DFT results

Calculations on Ti2HfCo6Si6 (Fmmm) with HSE06 hybrid DFT yield a DOS near EF (about ±0.4 eV) of 0.328 states/eV per atom.